Simulation summary

Sc4As3Se (space group Cmmm) was studied in anisotropic Eliashberg theory in r2SCAN, where its superconducting transition temperature from anisotropic Eliashberg theory in r2SCAN, including any correction for spin-orbit coupling equals 0.0 K.

CaLa2Ru6P6 (space group Immm) was studied in anisotropic Eliashberg theory in r2SCAN, where its superconducting transition temperature from anisotropic Eliashberg theory in r2SCAN, including any correction for spin-orbit coupling equals 2.3 K.

Within anisotropic Eliashberg theory in r2SCAN, V3GaC2 (space group P63/mmc) is found to have a superconducting transition temperature from anisotropic Eliashberg theory in r2SCAN, including any correction for spin-orbit coupling of 0.6 K.

Within anisotropic Eliashberg theory in r2SCAN, Zr4GaP (space group P4/mcc) is found to have a superconducting transition temperature from anisotropic Eliashberg theory in r2SCAN, including any correction for spin-orbit coupling of 0.0 K.

Ti2Mo3 (space group I4/mmm) (spin-orbit: if heavy) was studied in anisotropic Eliashberg theory in r2SCAN, where its superconducting transition temperature from anisotropic Eliashberg theory in r2SCAN, including any correction for spin-orbit coupling equals 14.5 K.

Ba2CdGa7 (space group P-4m2) was studied in anisotropic Eliashberg theory in r2SCAN, where its superconducting transition temperature from anisotropic Eliashberg theory in r2SCAN, including any correction for spin-orbit coupling equals 0.1 K.

Within anisotropic Eliashberg theory in r2SCAN, YSc2S3 (space group P-3m1) is found to have a superconducting transition temperature from anisotropic Eliashberg theory in r2SCAN, including any correction for spin-orbit coupling of 7.6 K.

Tc2Si (space group I4/mmm) was studied in anisotropic Eliashberg theory in r2SCAN, where its superconducting transition temperature from anisotropic Eliashberg theory in r2SCAN, including any correction for spin-orbit coupling equals 1.3 K.

Sc4S3 (space group Cmmm) was studied in anisotropic Eliashberg theory in r2SCAN, where its superconducting transition temperature from anisotropic Eliashberg theory in r2SCAN, including any correction for spin-orbit coupling equals 0.3 K.

Within anisotropic Eliashberg theory in r2SCAN, ScZnAl2 (space group P4/mmm) is found to have a superconducting transition temperature from anisotropic Eliashberg theory in r2SCAN, including any correction for spin-orbit coupling of 0.0 K.

ScZr2N3 (space group Immm) was studied in anisotropic Eliashberg theory in r2SCAN, where its superconducting transition temperature from anisotropic Eliashberg theory in r2SCAN, including any correction for spin-orbit coupling equals 3.9 K.

Within anisotropic Eliashberg theory in r2SCAN, Zr2NbC2 (space group C2/m) is found to have a superconducting transition temperature from anisotropic Eliashberg theory in r2SCAN, including any correction for spin-orbit coupling of 0.8 K.

Within anisotropic Eliashberg theory in r2SCAN, SrCu5P2 (space group Immm) is found to have a superconducting transition temperature from anisotropic Eliashberg theory in r2SCAN, including any correction for spin-orbit coupling of 0.1 K.

Ti5NbC5 (space group C2/m) was studied in anisotropic Eliashberg theory in r2SCAN, where its superconducting transition temperature from anisotropic Eliashberg theory in r2SCAN, including any correction for spin-orbit coupling equals 0.0 K.

Within anisotropic Eliashberg theory in r2SCAN, TiGaGe (space group Cmcm) is found to have a superconducting transition temperature from anisotropic Eliashberg theory in r2SCAN, including any correction for spin-orbit coupling of 0.6 K.

Within anisotropic Eliashberg theory in r2SCAN, Ti4CO (space group I-4m2) (spin-orbit: if heavy) is found to have a superconducting transition temperature from anisotropic Eliashberg theory in r2SCAN, including any correction for spin-orbit coupling of 1.7 K.